DFT-r2SCAN gives an O atom (bonded to 1 In and 3 Zn; 3.42 Å from the defect) at an O vacancy (charge +2; the missing O was bonded to 4 Zn; nearest metals Zn at 1.9 Å, Zn at 2.0 Å, Zn at 2.1 Å, Zn at 2.9 Å and Zn at 3.3 Å) in non-crystalline In-Zn oxide of metal composition In:Zn = 1:5 (remark: not checked against measurements; a learned potential made the glass; without the cell's charged background, about 0.2 eV higher per unit of positive charge; with the core hole its sign may differ) an initial-state O 1s core-level binding energy shift relative to the O average in the defect-free film of 0.12 eV and a change in the atom's initial-state O 1s binding energy on introducing the defect of -0.39 eV.
DFT-r2SCAN predicts that an O atom (bonded to 3 In; 3.18 Å from the defect) at interstitial H (charge -1; as H on metal; nearest metals Zn at 1.7 Å, In at 1.8 Å, Ga at 2.8 Å, In at 3.3 Å and In at 3.4 Å) in amorphous In-Ga-Zn oxide (In:Ga:Zn = 4:1:1) (remark: not checked against measurements; a learned potential made the glass; usually not the lowest form at this charge; without the cell's charged background, about 0.2 eV higher per unit of positive charge; with the core hole its sign may differ) has an initial-state O 1s core-level binding energy shift relative to the O average in the defect-free film of -0.27 eV and a change in the atom's initial-state O 1s binding energy on introducing the defect of -0.01 eV.
DFT-r2SCAN gives an O atom (bonded to 3 In and 1 Zn; 3.88 Å from the defect) at interstitial H (charge -1; as H on metal; nearest metals In at 1.8 Å, In at 1.9 Å, In at 3.0 Å, In at 3.4 Å and Zn at 3.7 Å) in non-crystalline In-Zn oxide of metal composition In:Zn = 2:1 (remark: not checked against measurements; a learned potential made the glass; usually not the lowest form at this charge; includes a lasting rearrangement of the glass; without the cell's charged background, about 0.2 eV higher per unit of positive charge; with the core hole its sign may differ) an initial-state O 1s core-level binding energy shift relative to the O average in the defect-free film of 0.46 eV and a change in the atom's initial-state O 1s binding energy on introducing the defect of -0.04 eV.
DFT-r2SCAN predicts that an O atom (bonded to 1 In and 2 Ga; 3.70 Å from the defect) at interstitial H (charge +1; as a hydroxyl; nearest metals Ga at 2.4 Å, Ga at 2.5 Å, Ga at 2.6 Å, Ga at 3.0 Å and Ga at 3.4 Å) in amorphous In-Ga oxide (In:Ga = 1:5) (remark: not checked against measurements; a learned potential made the glass; without the cell's charged background, about 0.2 eV higher per unit of positive charge; with the core hole its sign may differ) has an initial-state O 1s core-level binding energy shift relative to the O average in the defect-free film of -0.27 eV and a change in the atom's initial-state O 1s binding energy on introducing the defect of 0.09 eV.
DFT-r2SCAN predicts that an O atom (bonded to 2 In and 2 Ga; 2.99 Å from the defect) at interstitial H (charge -1; as H on metal; nearest metals Ga at 1.8 Å, In at 1.9 Å, Ga at 2.5 Å, Ga at 2.9 Å and Ga at 3.1 Å) in non-crystalline In-Ga oxide of metal composition In:Ga = 2:1 (remark: not checked against measurements; a learned potential made the glass; usually not the lowest form at this charge; without the cell's charged background, about 0.2 eV higher per unit of positive charge; with the core hole its sign may differ) has an initial-state O 1s core-level binding energy shift relative to the O average in the defect-free film of -0.43 eV and a change in the atom's initial-state O 1s binding energy on introducing the defect of -0.22 eV.
DFT-r2SCAN gives an O atom (bonded to 2 Ga and 1 Zn; 3.05 Å from the defect) at an O vacancy (charge 0; the missing O was bonded to 3 Ga; nearest metals Ga at 1.4 Å, Ga at 1.6 Å, Ga at 2.0 Å, Zn at 3.4 Å and Ga at 3.5 Å) in amorphous Ga-Zn oxide (Ga:Zn = 2:1) (remark: not checked against measurements; a learned potential made the glass; with the core hole its sign may differ) an initial-state O 1s core-level binding energy shift relative to the O average in the defect-free film of -0.16 eV and a change in the atom's initial-state O 1s binding energy on introducing the defect of 0.05 eV.
DFT-r2SCAN predicts that an O atom (bonded to 3 Ga; 3.00 Å from the defect) at an O vacancy holding one H (charge +1; as H on metal; the missing O was bonded to 1 In and 2 Ga; nearest metals Ga at 1.9 Å, In at 2.3 Å, Ga at 2.5 Å, Ga at 2.8 Å and Ga at 3.5 Å) in non-crystalline In-Ga oxide of metal composition In:Ga = 1:2 (remark: not checked against measurements; a learned potential made the glass; without the cell's charged background, about 0.2 eV higher per unit of positive charge; with the core hole its sign may differ) has an initial-state O 1s core-level binding energy shift relative to the O average in the defect-free film of 0.83 eV and a change in the atom's initial-state O 1s binding energy on introducing the defect of 0.49 eV.
DFT-r2SCAN gives an O atom (bonded to 2 In, 1 Ga and 1 Zn; 3.52 Å from the defect) at an O vacancy (charge +2; the missing O was bonded to 3 Ga; nearest metals Ga at 2.4 Å, Ga at 2.8 Å, Ga at 2.9 Å, Ga at 3.2 Å and Ga at 3.3 Å) in amorphous mixed oxide of indium, gallium and zinc in the atomic proportions 1:4:1 (remark: not checked against measurements; a learned potential made the glass; includes a lasting rearrangement of the glass; without the cell's charged background, about 0.2 eV higher per unit of positive charge; with the core hole its sign may differ) an initial-state O 1s core-level binding energy shift relative to the O average in the defect-free film of 0.43 eV and a change in the atom's initial-state O 1s binding energy on introducing the defect of 0.14 eV.
DFT-r2SCAN gives an O atom (of a hydroxyl; neighbours Ga at 1.90 Å (which has 5 O), In at 2.22 Å (6 O), In at 2.54 Å (4 O); H at 0.977 Å; 0.98 Å from the defect) at interstitial H (charge -1; as a hydroxyl; nearest metals Ga at 2.3 Å, In at 2.7 Å, In at 2.8 Å, In at 3.1 Å and Ga at 3.2 Å) in amorphous In-Ga-Zn oxide (In:Ga:Zn = 2:3:1) (remark: not checked against measurements; a learned potential made the glass; it may ionize in a larger cell; metals trap two of the electrons, and in HSE06 such forms are almost never as stable as charge +1; without the cell's charged background, about 0.2 eV higher per unit of positive charge; with the core hole its sign may differ) an initial-state O 1s core-level binding energy shift relative to the O average in the defect-free film of 1.14 eV and a change in the atom's initial-state O 1s binding energy on introducing the defect of 1.52 eV.
DFT-r2SCAN gives an O atom (bonded to 3 In and 1 Ga; 2.66 Å from the defect) at an O vacancy holding two H (charge 0; as two H on metals; the missing O was bonded to 4 In; nearest metals In at 2.2 Å, In at 2.2 Å, In at 2.2 Å, In at 2.4 Å and In at 3.7 Å) in non-crystalline In-Ga oxide of metal composition In:Ga = 3:1 (remark: not checked against measurements; a learned potential made the glass; with the core hole its sign may differ) an initial-state O 1s core-level binding energy shift relative to the O average in the defect-free film of 0.55 eV and a change in the atom's initial-state O 1s binding energy on introducing the defect of 0.22 eV.
DFT-r2SCAN gives an O atom (neighbours Ga at 1.83 Å (which has 3 O), Ga at 1.85 Å (5 O), Ga at 1.89 Å (5 O); 2.56 Å from the defect) at an O vacancy holding two H (charge 0; as two H on metals; the missing O was bonded to 2 Ga and 1 Zn; nearest metals Zn at 1.7 Å, Ga at 1.9 Å, Ga at 2.1 Å, Ga at 3.1 Å and Zn at 3.3 Å) in amorphous mixed oxide of indium, gallium and zinc in the atomic proportions 1:2:1 (remark: not checked against measurements; a learned potential made the glass; with the core hole its sign may differ) an initial-state O 1s core-level binding energy shift relative to the O average in the defect-free film of -0.04 eV and a change in the atom's initial-state O 1s binding energy on introducing the defect of -0.28 eV.
DFT-r2SCAN predicts that an O atom (bonded to 1 In and 2 Ga; 3.23 Å from the defect) at an O vacancy holding one H (charge -1; as H on metal; the missing O was bonded to 2 In, 1 Ga and 1 Zn; nearest metals Ga at 2.1 Å, In at 2.1 Å, Zn at 2.5 Å, In at 2.5 Å and In at 3.6 Å) in amorphous mixed oxide of indium, gallium and zinc in the atomic proportions 3:2:1 (remark: not checked against measurements; a learned potential made the glass; metals trap two of the electrons, and in HSE06 such forms are almost never as stable as charge +1; includes a lasting rearrangement of the glass; without the cell's charged background, about 0.2 eV higher per unit of positive charge; with the core hole its sign may differ) has an initial-state O 1s core-level binding energy shift relative to the O average in the defect-free film of -0.06 eV and a change in the atom's initial-state O 1s binding energy on introducing the defect of -0.12 eV.
DFT-r2SCAN predicts that an O atom (bonded to 4 Zn; 3.18 Å from the defect) at an O vacancy (charge +2; the missing O was bonded to 1 In and 2 Zn; nearest metals Zn at 2.2 Å, In at 2.2 Å, Zn at 2.2 Å, Zn at 2.5 Å and Zn at 2.8 Å) in non-crystalline In-Zn oxide of metal composition In:Zn = 1:3 (remark: not checked against measurements; a learned potential made the glass; without the cell's charged background, about 0.2 eV higher per unit of positive charge; with the core hole its sign may differ) has an initial-state O 1s core-level binding energy shift relative to the O average in the defect-free film of 0.01 eV and a change in the atom's initial-state O 1s binding energy on introducing the defect of 0.04 eV.
DFT-r2SCAN predicts that an O atom (bonded to 2 Ga and 1 Zn; 3.17 Å from the defect) at an O vacancy holding one H (charge +1; as H on metal; the missing O was bonded to 2 Ga and 1 Zn; nearest metals Ga at 1.8 Å, Zn at 2.0 Å, Ga at 3.1 Å, Ga at 3.5 Å and Zn at 3.6 Å) in amorphous Ga-Zn oxide (Ga:Zn = 1:1) (remark: not checked against measurements; a learned potential made the glass; without the cell's charged background, about 0.2 eV higher per unit of positive charge; with the core hole its sign may differ) has an initial-state O 1s core-level binding energy shift relative to the O average in the defect-free film of 0.48 eV and a change in the atom's initial-state O 1s binding energy on introducing the defect of 0.25 eV.
DFT-r2SCAN predicts that an O atom (bonded to 1 In and 3 Zn; 3.19 Å from the defect) at an O vacancy holding two H (charge +2; as one H on metal and a hydroxyl; the missing O was bonded to 2 In and 2 Zn; nearest metals Zn at 1.9 Å, In at 2.4 Å, Zn at 2.7 Å, In at 2.7 Å and Zn at 3.1 Å) in non-crystalline In-Zn oxide of metal composition In:Zn = 1:2 (remark: not checked against measurements; a learned potential made the glass; without the cell's charged background, about 0.2 eV higher per unit of positive charge; with the core hole its sign may differ) has an initial-state O 1s core-level binding energy shift relative to the O average in the defect-free film of -0.28 eV and a change in the atom's initial-state O 1s binding energy on introducing the defect of 0.07 eV.
DFT-r2SCAN predicts that an O atom (bonded to 1 Ga and 2 Zn; 2.73 Å from the defect) at an O vacancy (charge 0; the missing O was bonded to 4 Zn; nearest metals Zn at 1.5 Å, Zn at 1.5 Å, Zn at 1.9 Å, Zn at 2.4 Å and Zn at 3.4 Å) in non-crystalline Ga-Zn oxide of metal composition Ga:Zn = 1:5 (remark: not checked against measurements; a learned potential made the glass; with the core hole its sign may differ) has an initial-state O 1s core-level binding energy shift relative to the O average in the defect-free film of -0.18 eV and a change in the atom's initial-state O 1s binding energy on introducing the defect of 0.15 eV.
DFT-r2SCAN gives an O atom (bonded to 1 Ga and 2 Zn; 3.15 Å from the defect) at interstitial H (charge -1; as a hydroxyl; nearest metals Ga at 2.5 Å, Zn at 2.6 Å, Zn at 2.7 Å, Zn at 2.8 Å and Ga at 2.8 Å) in non-crystalline Ga-Zn oxide of metal composition Ga:Zn = 1:2 (remark: not checked against measurements; a learned potential made the glass; metals trap two of the electrons, and in HSE06 such forms are almost never as stable as charge +1; without the cell's charged background, about 0.2 eV higher per unit of positive charge; with the core hole its sign may differ) an initial-state O 1s core-level binding energy shift relative to the O average in the defect-free film of -0.22 eV and a change in the atom's initial-state O 1s binding energy on introducing the defect of 0.18 eV.
DFT-r2SCAN gives an O atom (bonded to 2 In and 1 Ga; 3.11 Å from the defect) at an O vacancy holding one H (charge +1; as H on metal; the missing O was bonded to 1 In, 1 Ga and 1 Zn; nearest metals Ga at 1.7 Å, In at 2.3 Å, Zn at 2.4 Å, In at 3.3 Å and Zn at 3.3 Å) in amorphous In-Ga-Zn oxide (In:Ga:Zn = 2:1:2) (remark: not checked against measurements; a learned potential made the glass; without the cell's charged background, about 0.2 eV higher per unit of positive charge; with the core hole its sign may differ) an initial-state O 1s core-level binding energy shift relative to the O average in the defect-free film of 0.03 eV and a change in the atom's initial-state O 1s binding energy on introducing the defect of 0.05 eV.
DFT-r2SCAN gives an O atom (bonded to 3 In and 1 Zn; 3.11 Å from the defect) at an O vacancy (charge +2; the missing O was bonded to 2 In and 2 Zn; nearest metals Zn at 2.1 Å, In at 2.2 Å, In at 2.3 Å, Zn at 2.4 Å and Zn at 3.2 Å) in amorphous mixed oxide of indium, gallium and zinc in the atomic proportions 5:1:6 (remark: not checked against measurements; a learned potential made the glass; without the cell's charged background, about 0.2 eV higher per unit of positive charge; with the core hole its sign may differ) an initial-state O 1s core-level binding energy shift relative to the O average in the defect-free film of 0.06 eV and a change in the atom's initial-state O 1s binding energy on introducing the defect of 0.08 eV.
DFT-r2SCAN gives an O atom (bonded to 3 In and 1 Ga; 3.40 Å from the defect) at an O vacancy with one H 2.9 Å away (charge -1; as H on metal; the missing O was bonded to 3 In; the metals nearest to the vacant site are In at 1.9 Å, In at 1.9 Å, In at 2.0 Å, Zn at 2.9 Å and Ga at 3.5 Å) in a-InGaZnO₄ (cooling rate 3 K/ps) (remark: not checked against measurements; a learned potential made the glass; metals trap two of the electrons, and in HSE06 such forms are almost never as stable as charge +1; includes a lasting rearrangement of the glass; without the cell's charged background, about 0.2 eV higher per unit of positive charge; with the core hole its sign may differ) an initial-state O 1s core-level binding energy shift relative to the O average in the defect-free film of 0.88 eV and a change in the atom's initial-state O 1s binding energy on introducing the defect of 0.03 eV.
DFT-r2SCAN gives an O atom (bonded to 1 In and 3 Zn; to 2 In and 2 Zn without the defect; 2.79 Å from the defect) at an O vacancy holding two H (charge 0; as two H on metals; the missing O was bonded to 3 In; nearest metals In at 2.0 Å, In at 2.1 Å, In at 2.2 Å, In at 3.3 Å and Zn at 3.3 Å) in amorphous In-Zn oxide (In:Zn = 5:1) (remark: not checked against measurements; a learned potential made the glass; with the core hole its sign may differ) an initial-state O 1s core-level binding energy shift relative to the O average in the defect-free film of -0.12 eV and a change in the atom's initial-state O 1s binding energy on introducing the defect of 0.13 eV.
DFT-r2SCAN gives an O atom (bonded to 2 In and 2 Zn; 3.78 Å from the defect) at interstitial H (charge +1; as a hydroxyl; nearest metals Zn at 2.5 Å, Zn at 2.5 Å, In at 2.6 Å, In at 2.7 Å and In at 2.8 Å) in amorphous mixed oxide of indium, gallium and zinc in the atomic proportions 1:3:2 (remark: not checked against measurements; a learned potential made the glass; without the cell's charged background, about 0.2 eV higher per unit of positive charge; with the core hole its sign may differ) an initial-state O 1s core-level binding energy shift relative to the O average in the defect-free film of -0.19 eV and a change in the atom's initial-state O 1s binding energy on introducing the defect of 0.22 eV.
DFT-r2SCAN predicts that an O atom (bonded to 1 In, 1 Ga and 2 Zn; 3.43 Å from the defect) at interstitial H (charge +1; as a hydroxyl; nearest metals Ga at 2.4 Å, Zn at 2.4 Å, Zn at 2.7 Å, In at 3.0 Å and In at 3.2 Å) in amorphous mixed oxide of indium, gallium and zinc in the atomic proportions 3:1:1 (remark: not checked against measurements; a learned potential made the glass; without the cell's charged background, about 0.2 eV higher per unit of positive charge; with the core hole its sign may differ) has an initial-state O 1s core-level binding energy shift relative to the O average in the defect-free film of 0.30 eV and a change in the atom's initial-state O 1s binding energy on introducing the defect of 0.09 eV.
DFT-r2SCAN predicts that an O atom (bonded to 3 In and 1 Zn; 3.78 Å from the defect) at interstitial H (charge -1; as H on metal; nearest metals In at 1.9 Å, In at 2.2 Å, Ga at 2.9 Å, Zn at 2.9 Å and In at 3.1 Å) in amorphous mixed oxide of indium, gallium and zinc in the atomic proportions 10:1:1 (remark: not checked against measurements; a learned potential made the glass; usually not the lowest form at this charge; without the cell's charged background, about 0.2 eV higher per unit of positive charge; with the core hole its sign may differ) has an initial-state O 1s core-level binding energy shift relative to the O average in the defect-free film of 0.21 eV and a change in the atom's initial-state O 1s binding energy on introducing the defect of 0.01 eV.
DFT-r2SCAN predicts that an O atom (bonded to 2 In, 1 Ga and 1 Zn; 3.33 Å from the defect) at interstitial H (charge +1; as a hydroxyl; nearest metals Zn at 2.4 Å, In at 2.5 Å, Zn at 2.7 Å, In at 2.8 Å and Ga at 2.8 Å) in amorphous In-Ga-Zn oxide (In:Ga:Zn = 3:1:2) (remark: not checked against measurements; a learned potential made the glass; without the cell's charged background, about 0.2 eV higher per unit of positive charge; with the core hole its sign may differ) has an initial-state O 1s core-level binding energy shift relative to the O average in the defect-free film of -0.20 eV and a change in the atom's initial-state O 1s binding energy on introducing the defect of 0.02 eV.
DFT-r2SCAN gives an O atom (bonded to 1 In and 3 Zn; 3.54 Å from the defect) at an O vacancy holding two H (charge +2; as one H on metal and a hydroxyl; the missing O was bonded to 1 Ga and 3 Zn; nearest metals Ga at 1.6 Å, Zn at 2.1 Å, Zn at 2.1 Å, Zn at 2.6 Å and In at 3.4 Å) in amorphous mixed oxide of indium, gallium and zinc in the atomic proportions 1:3:6 (remark: not checked against measurements; a learned potential made the glass; without the cell's charged background, about 0.2 eV higher per unit of positive charge; with the core hole its sign may differ) an initial-state O 1s core-level binding energy shift relative to the O average in the defect-free film of -0.11 eV and a change in the atom's initial-state O 1s binding energy on introducing the defect of 0.14 eV.
DFT-r2SCAN gives an O atom (bonded to 1 In and 2 Ga; 3.45 Å from the defect) at interstitial H (charge +1; as a hydroxyl; nearest metals In at 2.6 Å, In at 2.6 Å, In at 3.0 Å, In at 3.4 Å and In at 3.4 Å) in non-crystalline In-Ga oxide of metal composition In:Ga = 1:1 (remark: not checked against measurements; a learned potential made the glass; without the cell's charged background, about 0.2 eV higher per unit of positive charge; with the core hole its sign may differ) an initial-state O 1s core-level binding energy shift relative to the O average in the defect-free film of 0.09 eV and a change in the atom's initial-state O 1s binding energy on introducing the defect of -0.03 eV.
DFT-r2SCAN gives an O atom (bonded to 3 In; 3.70 Å from the defect) at interstitial H (charge -1; as H on metal; nearest metals In at 1.9 Å, In at 2.7 Å, In at 2.9 Å, In at 3.1 Å and In at 3.2 Å) in amorphous In2O3 (remark: not checked against measurements; a learned potential made the glass; usually not the lowest form at this charge; without the cell's charged background, about 0.2 eV higher per unit of positive charge; with the core hole its sign may differ) an initial-state O 1s core-level binding energy shift relative to the O average in the defect-free film of -0.35 eV and a change in the atom's initial-state O 1s binding energy on introducing the defect of 0.00 eV.
DFT-r2SCAN gives an O atom (of a hydroxyl; neighbours Zn at 2.05 Å (which has 5 O), Zn at 2.09 Å (5 O), In at 2.27 Å (6 O); H at 1.014 Å; 1.01 Å from the defect) at interstitial H (charge -1; as a hydroxyl; nearest metals Zn at 2.2 Å, In at 2.4 Å, In at 2.6 Å, Zn at 2.7 Å and Zn at 2.8 Å) in amorphous mixed oxide of indium, gallium and zinc in the atomic proportions 2:1:3 (remark: not checked against measurements; a learned potential made the glass; it may ionize in a larger cell; metals trap two of the electrons, and in HSE06 such forms are almost never as stable as charge +1; without the cell's charged background, about 0.2 eV higher per unit of positive charge; with the core hole its sign may differ) an initial-state O 1s core-level binding energy shift relative to the O average in the defect-free film of 0.44 eV and a change in the atom's initial-state O 1s binding energy on introducing the defect of 0.63 eV.